r²SCAN predicts that an O atom (bonded to 2 In and 2 Zn; 2.78 Å from the defect) at interstitial H (charge -1; as H on metal; nearest metals In at 2.1 Å, In at 2.1 Å, Zn at 2.7 Å, Ga at 2.7 Å and In at 2.7 Å) in InGaZnO4 with an amorphous structure (remark: such values missed their lab check; a learned potential made the glass; usually not the lowest form at this charge; the sign means little, as η is near 1) has a C_Q(¹⁷O) of 1.44 MHz and an EFG tensor asymmetry of 0.98.